First-principles data

CH<sub>2</sub>CHC(O)CHCCHC_ads on nickel (111) was studied in RPBE//rev-vdW-DF2 (remark: the same calculation in rev-vdW-DF2 missed its lab check), where its formation energy taking CH<sub>4</sub>(g), H<sub>2</sub>O(g) and H<sub>2</sub>(g) as reference states equals 10.89 eV.

O-site Cl in amorphous In-Ga mixed oxide ([In]:[Ga] = 1:2) (at an O site originally bonded to Ga at 1.88 Å, Ga at 1.94 Å, Ga at 2.03 Å, Ga at 2.07 Å, Fermi level at the conduction band minimum, against ½Cl2 and ½O2) was studied in DD-PBE0 (remark: a learned potential made the glass; not checked against measurements; one site in one model; includes a lasting rearrangement of the glass), where its ΔE<sub>f</sub> (charge +1) equals 3.83 eV and its ΔE<sub>f</sub> (charge -1) equals 4.04 eV.

surface-bound CH<sub>2</sub>OH on aluminum-terminated θ-CuAl<sub>2</sub>(001) was studied in RPBE//rev-vdW-DF2 (remark: the same calculation in rev-vdW-DF2 missed its lab check), where its formation energy taking CH<sub>4</sub>(g), H<sub>2</sub>O(g) and H<sub>2</sub>(g) as reference states equals 1.36 eV.

Within optB88-vdW//rev-vdW-DF2, AlH<sub>2</sub>_ads on ruthenium (0001) (remark: the same calculation in rev-vdW-DF2 missed its lab check) is found to have a formation energy using bulk aluminum and the gas-phase H<sub>2</sub> molecule as references of -1.77 eV.

substitutional N at the O site in amorphous In<sub>2</sub>O<sub>3</sub> (at an O site originally bonded to In at 2.10 Å, In at 2.18 Å, In at 2.21 Å, In at 2.22 Å, Fermi level at the conduction band minimum, against ½N2 and ½O2) was studied in HSE06 (remark: a learned potential made the glass; not checked against measurements, and a related check on crystals missed; a single hole may be bound too weakly; one site in one model), where its ΔE<sub>f</sub> (charge 0) equals 4.68 eV.

Within optB88-vdW//rev-vdW-DF2, AlH<sub>3</sub>I* on γ-TiAl(110) with Al termination (remark: the same calculation in rev-vdW-DF2 missed its lab check; a bond is so stretched that an adsorbate may be little more than its pieces) is found to have a ΔE<sub>f</sub> (vs. Al(s), HI(g), H<sub>2</sub>(g)) of -2.73 eV.

F_O in amorphous In-Ga-Zn-O (In:Ga:Zn = 3:2:1) (at an O site originally bonded to Ga at 1.87 Å, Zn at 2.04 Å, Zn at 2.09 Å, In at 2.10 Å, Fermi level at the conduction band minimum, against ½F2 and ½O2) was studied in r2SCAN (remark: a learned potential made the glass; not checked against measurements; one site in one model; in a larger cell the conduction band may take its electrons), where its ΔE<sub>f</sub> (charge -1) equals 1.50 eV.

an N vacancy near the interface of Si<sub>3</sub>N<sub>4</sub> on the polar faces of GaN (5.5 Å into the amorphous Si3N4 from interface 1, the Ga face, (0001), of GaN against Si3N4, at a site bonded to 3 Si, Fermi level at the VBM of GaN, against N2 molecules) was studied in HISS (remark: one site in one model; not checked against measurements), where its ΔE<sub>f</sub>, charge state +1 equals -0.26 eV.

CH<sub>2</sub> adsorbed on the (010) surface of ScSi with mixed Sc/Si termination (lattice parameters c < a < b) was studied in optB88-vdW//rev-vdW-DF2 (remark: the same calculation in rev-vdW-DF2 missed its lab check; the program warned about an electronic state), where its ΔE<sub>form</sub> (ref. CH<sub>4</sub>(g) and H<sub>2</sub>(g)) equals 1.10 eV.

interstitial molecular N<sub>2</sub> in amorphous indium zinc oxide (In:Zn = 1:3) (mean over sites beside voids, Fermi level at the conduction band minimum, against N2 gas) was studied in r2SCAN (remark: a learned potential made the glass; not checked against measurements; without dispersion), where its ΔE<sub>f</sub> (charge 0) equals 1.52 eV.

CH2N(C)CHC adsorbed on Ni-terminated δ-Ni2Si(100) (axes b < a < c) was studied in rev-vdW-DF2 (remark: this method missed its lab check), where its formation energy taking CH<sub>4</sub>(g), NH<sub>3</sub>(g) and H<sub>2</sub>(g) as reference states equals 7.00 eV.

Within optB88-vdW//rev-vdW-DF2, Ru(CH3C(O)CC(CH3)O)(acac)2 adsorbed on Al-terminated RuAl(100) (acac: acetylacetonate) (remark: the same calculation in rev-vdW-DF2 missed its lab check; close to its periodic image, so may depend on the cell's size) is found to have an E<sub>f</sub> (vs. Ru(s), CH<sub>4</sub>(g), H<sub>2</sub>O(g), H<sub>2</sub>(g)) of 10.18 eV.